Calculated properties

a (0 0 1)-oriented TlFeBr4 surface (#52) (thickness t = 5.1 Å) was studied in r2SCAN (remark: not the ground state), where its electron affinity χ equals 5.23 eV.

Within PBEsol, the (11-20) surface of SrCuAs (P63/mmc) (4.2 Å film) is found to have an electron affinity χ of 2.69 eV.